Formula; Space group; System; Method; Remark; Result
GaN(10-10) (clean surface); -; Cl atom (bonded to N of the surface) of reacted Cl2 (split into Cl (on N) and Cl (on Ga)), θ = 1.01 nm⁻²; r2SCAN ΔSCF on r2SCAN+rVV10 geometries; "not checked against measurements; other products may be lower; less sure, as electrons probably drifted into a level that the hole pulls down"; "Cl 2p3/2 core-electron binding energy shift (ΔCEBE) relative to Cl bound to Cl in an isolated Cl2 molecule -2.83 eV; Cl 2p3/2 final-state shift with respect to Cl bound to Cl in gas-phase Cl2 -2.60 eV"
extra Si atom at an interstitial site inside free-standing monolayer WSi2N4; -; -; dielectric-dependent range-separated hybrid r2SCAN; such values missed their lab check; "(2+/1+) double donor level above the valence band -0.09 eV; (2+/1+) double donor level below the conduction band 3.35 eV; CTL (+2/+1) w.r.t. vacuum -5.89 eV"
Zn,W-codoped polar orthorhombic Hf0.5Zr0.5O2 (Pca2₁) with 3.12% Zn and 3.12% W on the cation sites; -; fully relaxed (zero stress), one Hf15Zr15ZnWO64 SQS realization, single ferroelectric domain, Voigt axes 1 ∥ long lattice vector and 3 ∥ P counted from fluorite; DFT-PBEsol; not checked against measurements; "piezoelectric stress constant e33 -1.53 C m⁻²; piezoelectric stress constant e31 -2.02 C m⁻²; piezoelectric stress constant e32 -1.68 C m⁻²; piezoelectric stress constant e15 -0.30 C m⁻²; piezoelectric stress constant e24 0.67 C m⁻²"
a Ge dangling bond (backed by three Ge) near the interface of GeO2 on Ge(001); -; 1.5 Å into the Ge from interface 2, total charge -1, reaction: Ge-H → bare Ge + H in a nearby bond; DFT-r2SCAN; "one path at one site in one model; the bonds that change differ from those named; the products have a lower arrangement; not checked against measurements"; energy of the final state relative to the neutral passivated site alone and an electron at the conduction edge of Ge 1.41 eV
amorphous Si40C44H60 (SiC:H, [H] = 42 at.%); -; reaction Si-CH3 + HBr → Si-Br + CH4 of one molecule with one Si-CH3 bond, one 1.88 Å bond, chosen for its low-lying saddle point, between the attacked Si (bonded to 4 C) and the leaving C (bonded to 3 H and 1 Si, at 106°, 108° and 120° to the bond); PBE0-D3(BJ) on r2SCAN+rVV10 geometries; "the same calculation in r2SCAN+rVV10 missed its lab check on reaction energies; the glass is a bond-switching model"; final-state energy relative to the free reactant molecule and pristine glass (by-product in the gas phase, negative if exoergic) -1.31 eV
aqueous-phase rupture of the Ge–Si linkage in GeH(OH)2-SiH3, a cluster mimicking SiGe, by HF2⁻ in the presence of NH4⁺; -; 3 more waters included explicitly, 1 mol dm⁻³ etchant with its components already associated, proceeds associatively; ωB97M-V/SMD//B3LYP-D4; this method missed its lab check; "G(reactant complex) − G(separated reactants) at 25 °C 16.0 kJ mol⁻¹; G_rel of the 1st intermediate (adduct, T = 25 °C, referenced to separated reactants) 34.4 kJ mol⁻¹; ΔG of TS2 vs. separated reactants (Ge–Si cleavage, 25 °C) 150.6 kJ mol⁻¹; Gibbs free energy of the second intermediate (bond cleaved, new group on the central atom) relative to the separated reactants at 25 °C 139.3 kJ mol⁻¹; TS3 Gibbs energy vs. free reactants (2 H transfers, 25 °C) 144.0 kJ mol⁻¹; free energy of the product complex with respect to the isolated reactants at 25 °C -30.9 kJ mol⁻¹"
reaction SiH2Cl2* → SiHCl2* + H* on Ni-terminated δ-Ni2Si(100) (axes b < a < c) precovered with 2.9 PF3 per nm²; -; slab cell with a surface area of 1.05 nm²; rev-vdW-DF2; "not checked against measurements; the layer rearranges into a higher form than its reference, and a lower one may exist; it may split as it lands"; reaction energy E_rxn, non-interacting separate adsorbates -0.41 eV
α-cristobalite SiO2(101) with 4.9 single silanols per nm²; -; "band of the bend of OH bonded to Si (mixed with the motion of the slab's own bonds; one mode per cell) at the reacting site before the step O-HfCl3* + H → O-HfCl2* + HCl (earlier: HfCl4 binds at O-H and loses Cl as HCl), 1.6 nm² cell"; r2SCAN+rVV10; "such values missed their lab check in r2SCAN+rVV10; less sure, as it couples to atoms that were held"; ω_harm 859 cm^-1
Ru(10-10) with its terrace covered by 1.1 O per nm²; -; etch step *Ru + *O → RuO(g) (the Ru is an adatom, and takes O from the terrace), 0.92 nm² slab cell; rev-vdW-DF2//r2SCAN+rVV10; "not checked against measurements; a structure isn't fully relaxed; its electronic state is in doubt; r2SCAN+rVV10's magnetism here may be an artefact"; reaction energy with the adsorbed products as the final state -0.01 eV
AlHI2 adsorbed on Al-terminated D023-ZrAl3(110); -; -; detailed balance with unit sticking on RPBE//rev-vdW-DF2; the same calculation in rev-vdW-DF2 missed its lab check on binding energies; "lg(k_des/s⁻¹) at T = 200 °C -0.6; lg(k_des/s⁻¹) at T = 300 °C 2.5; lg(k_des/s⁻¹) at T = 400 °C 4.7"
amorphous Al2O3 on an amorphous In3GaZn2O8 substrate; -; "Al atom (bonded to 5 O at 1.73 to 2.01 Å; 3.6 Å from the defect's centre; 2.1 Å into the amorphous Al2O3 from the interface) at an O vacancy with added S (charge +6; 1.1 Å into the amorphous In3GaZn2O8 from the interface) in a stack"; DFT-HSE06; "one small model of the interface; includes a wider rearrangement of the stack; an unsure alignment; atoms move off their sites; the passivant doesn't stay bonded at the defect"; aluminum partial atomic charge (IAO scheme, ground state) 1.35 e
O vacancy with added 2 H near the interface of SiO2 on the polar faces of 4H-SiC; -; d = 2.6 Å into a-SiO2 from interface 1, 4H-SiC(0001) Si face / a-SiO2; DFT-HSE06; "one site in one model; not checked against measurements"; "Eb relative to 2 free H atoms (positive if bound), at fixed charge q = 0 4.95 eV; binding energy (positive if bound) relative to 2 free H atoms (Fermi level at mid-gap of 4H-SiC) 4.95 eV; binding energy (positive if bound) relative to 2 free H atoms (Fermi level at the CBM of 4H-SiC) 4.95 eV"
gaseous AsH2(CF3); -; name: (trifluoromethyl)arsine; binary-encounter-Bethe (BEB) theory on G0W0 levels//ωB97X-D3(BJ); not checked against measurements; "Maxwellian electron-impact ionization rate coefficient at Te = 2 eV 1.1e-16 m³/s; Maxwellian electron-impact ionization rate coefficient at Te = 3 eV 1.1e-15 m³/s; Maxwellian electron-impact ionization rate coefficient at Te = 5 eV 8.3e-15 m³/s; Maxwellian electron-impact ionization rate coefficient at Te = 10 eV 5.1e-14 m³/s"
molybdenum (110) (clean starting surface, added nitrogen coverage 7.2 nm⁻²); -; recoil ejection of MoN from the surface, recoil of 16.71 eV along the outward normal given to the entire MoN group with the ligands it shares with neighbours, 10 Mo–Mo, 1 Mo–N and 2 N–Mo bonds to the surface, Mo 1.01 Å beneath the top atom, cell area 0.84 nm², 0 K, one trajectory, leaving fragment counted as the kicked atoms and ligands that stayed on, excluding any that detached; r2SCAN molecular dynamics; -; "restoring force on the departing fragment at 92.17 fs 4.11 eV/Å; restoring force on the departing fragment at 111.72 fs 3.89 eV/Å; restoring force on the departing fragment at 132.5 fs -2.71 eV/Å; restoring force on the departing fragment at 151.83 fs 5.17 eV/Å"
[TiF3(OH)(H2O)2]/[TiF3(OH)(H2O)2]⁻ half-cell couple (aq); -; -; PBE0-D3(BJ)/SMD//B3LYP-D4 with 12 explicit outer waters; the method's mean absolute error on like measurements is 0.19 V; standard reduction potential E° versus the standard hydrogen electrode -0.24 V
monoclinic (P21/c) Hf0.5Zr0.5O2 with Lu on 6.25% of the cation sites and compensating vacancies on 1.56% of the O sites; -; clamped to the polar phase's (111) plane at +2% biaxial strain, in its own lowest orientation, one quasi-random Hf15Zr15Lu2O63 cell; r2SCAN+rVV10; not checked against measurements; relative energy with respect to the ferroelectric Pca2_1 film -6.0 meV per formula unit
aqueous cleavage of the Ge-O bond of Ge(GeH3)(OH)2-OGeH3 (a cluster model of germanium's native oxide) by F⁻; -; 3 added explicit waters, c(etchant) = 1 mol/L, along the associative path; ωB97M-V/C-PCM//B3LYP-D4; this method missed its lab check; "G(reactant complex) − G(separated reactants) at 25 °C 16.0 kJ mol⁻¹; ΔG_TS1 relative to the sum of the isolated reactants (Ge–F bond making, T = 25 °C) 29.3 kJ mol⁻¹; Gibbs free energy of the intermediate (adduct) relative to the separated reactants at 25 °C 16.7 kJ mol⁻¹; ΔG of TS2 vs. separated reactants (Ge–O cleavage, 25 °C) 59.8 kJ mol⁻¹; free energy of the product complex with respect to the isolated reactants at 25 °C 27.3 kJ mol⁻¹"
amorphous indium gallium zinc oxide with an atomic ratio of In:Ga:Zn = 2:1:2; -; "O atom (bonded to 2 In and 1 Ga; 3.48 Å from the defect) at interstitial H (charge -1; as a hydroxyl; nearest metals Zn at 2.3 Å, Zn at 2.4 Å, In at 2.4 Å, Zn at 2.5 Å and Ga at 3.3 Å)"; DFT-r2SCAN; "not checked against measurements; a learned potential made the glass; it may ionize in a larger cell; metals trap two of the electrons, and in HSE06 such forms are almost never as stable as charge +1; without the cell's charged background, about 0.2 eV higher per unit of positive charge; with the core hole its sign may differ"; "O 1s binding energy shift without final-state effects, relative to the O average in the defect-free film -0.19 eV; O 1s binding energy shift in the initial-state approximation, relative to the same atom without the defect 0.21 eV"
a-InZnO (In:Zn = 5:1); -; O atom (bonded to 4 In at 2.12 to 2.31 Å), melt-quench model no. 7, without defects; HSE06 on r2SCAN geometries; "such values missed their lab check; a learned potential made the glass"; ¹⁷O quadrupole coupling constant (C_Q) 3.06 MHz
Hf_In near the a-HfO2/a-In2O3 interface; -; 3.0 Å deep in the a-In2O3 layer measured from interface 1, bonded to 6 O; DFT-HSE06; "one site in one model; a metastable level; the glass itself may hold the carrier; includes rebonding"; "vertical CTL (+2 → +1) referenced to the VBM of a-In2O3 1.80 eV; ionic relaxation energy in charge state +1 after a vertical transition from charge state +2 1.29 eV; total mass-weighted displacement, +2/+1 9.3 amu^½ Å"
β-silicon nitride; -; Tc_Si, total spin moment of 0 μB in the -3 charge state and 1 μB in the -4 charge state, with a metastable structure in the -4 charge state; DFT-HSE06; "one charge is never the lowest (negative U); an unsure charge correction; such values missed their lab check"; PL band width W(0 K) for hole capture by the -4 state 0.53 eV
hydroxylated monoclinic HfO2(-111), with 2.3 terminal OH and 2.3 bridging OH per nm²; -; "C atom (in C4H13N2OSn; bonded to 3 H and N; one of 4 alike) of the adsorbed product of the step O-Sn(NMe2)3* + H2O → O-Sn(NMe2)2(OH)* + HNMe2 (earlier: Sn(NMe2)4 binds at O-H and loses NMe2 as HNMe2), coverage 0.76 per nm²"; r2SCAN ΔSCF on r2SCAN+rVV10 geometries; "its lab check passed, but had no case like this; the product may have lower forms"; BE(C 1s) relative to E_vac of the surface prior to adsorption (single-line experimental calibration) 290.84 eV
a-GaZnO (Ga:Zn = 1:1); -; Zn atom (bonded to 4 O at 1.91 to 2.22 Å), melt-quench model no. 6, without defects; DFT-r2SCAN; "such values missed their lab check; a learned potential made the glass"; "⁶⁷Zn quadrupole coupling C_Q (eQV_zz/h) 30.2 MHz; EFG asymmetry parameter η 0.68"
a-InZnO (In:Zn = 1:1); -; "In atom (bonded to 5 O; 3.95 Å from the defect) at an O vacancy holding one H (charge +1; as H on metal; the missing O was bonded to 1 In and 3 Zn; nearest metals Zn at 2.0 Å, In at 2.2 Å, Zn at 2.3 Å, In at 3.0 Å and Zn at 3.1 Å)"; DFT-r2SCAN; "such values missed their lab check, which had only other elements; a learned potential made the glass; includes a lasting rearrangement of the glass"; "indium-115 quadrupolar coupling C_Q 162 MHz; EFG asymmetry parameter η 0.85"
unmodified aluminum (111); -; ordered monolayer of the sulfonic acid C4H10O3S (R-SO3H → RSO3* + ½ H2, R = butyl); rev-vdW-DF2; "not checked against measurements; a thicker slab binds a little more weakly; a small difference, which magnifies errors"; "reaction energy per additional molecule as coverage goes from 3.63 to 4.15 nm⁻² (negative if favourable) -2.5 eV; reaction energy per additional molecule as coverage goes from 4.15 to 4.84 nm⁻² (negative if favourable) -1.3 eV"
diamond cubic Si; Fd-3m; B on Si's site next to interstitial Fe, net spin 4 μB at charge +1 and 3 μB at charge 0; HISS; such values missed their lab check; "vertical emission energy for radiative capture of an electron by the defect in charge state +1 1.10 eV; vertical photoionization energy for electron emission from charge state 0 1.31 eV; vertical optical emission energy, defect to valence band, charge 0 before capture 0.11 eV; vertical valence-band-to-defect transition energy, initial charge +1 0.32 eV"
reaction Ti(CH3CH(CH3)O)* + H* → Ti* + CH3CH(CH3)OH* on Si/Ti-terminated C54-TiSi2(131) (axes a < b < c); -; -; rev-vdW-DF2; "this method missed its lab check; the saddle is only one stage's, and another may be higher; DFT didn't follow the whole path"; reaction barrier referenced to the separately adsorbed reactants 2.34 eV
AlSb (aluminum antimonide); F-43m; (100) surface, 18.5 Å thick slab, stepped cut, 6.18 × 6.18 Å surface cell, topmost Sb atom; DFT-r2SCAN; "the clean faces are a reconstruction, which may need heat to form; may depend on the slab's thickness"; "Bader effective charge Q -1.44 e; d_min(Sb-Al) 2.513 Å"
an extra O atom in amorphous Ti35Al15N50; -; mean over cells, most stable site half filled in equilibrium with ideal triplet O2 gas; RPBE on rescaled r2SCAN geometries; "not checked against measurements; a most stable site has a host atom moved to another place, and a lower one may have been missed; a learned potential made the glass"; "log10 gas pressure (bar, 25 °C) -140.7; log10 gas pressure (bar, 100 °C) -110.5; log10 gas pressure (bar, 400 °C) -57.0"
amorphous indium gallium zinc oxide with an atomic ratio of In:Ga:Zn = 1:4:1; -; "Ga atom (with a share of the trapped electrons; neighbours O at 1.83, 1.86 and 1.96 Å; nearest metal In at 2.62 Å; 3.91 Å from the defect) at interstitial H (charge -1; as a hydroxyl; nearest metals Zn at 2.4 Å, Ga at 2.4 Å, Ga at 2.4 Å, Ga at 2.5 Å and Ga at 2.7 Å)"; DFT-r2SCAN; "such values missed their lab check; a learned potential made the glass; metals trap two of the electrons, and in HSE06 such forms are almost never as stable as charge +1; includes a lasting rearrangement of the glass"; "C_Q (e²qQ/h) of ⁷¹Ga 21.4 MHz; EFG asymmetry parameter η 0.58"
rutile tin dioxide; -; Tc_Sn, total spin moment of 2 μB in the +1 charge state and 3 μB in the 0 charge state; DD-r2SCAN; "from an extrapolated curve; such barriers missed their lab check, and real ones can be far lower"; classical hole capture barrier at charge 0 from the configuration coordinate diagram 0.30 eV
amorphous indium gallium zinc oxide with an atomic ratio of In:Ga:Zn = 2:3:1; -; Ga atom (bonded to 5 O at 1.87 to 2.01 Å), melt-quench model no. 3, without defects; DFT-r2SCAN; "such values missed their lab check; a learned potential made the glass"; "C_Q (e²qQ/h) of ⁷¹Ga -7.5 MHz; EFG asymmetry parameter η 0.32"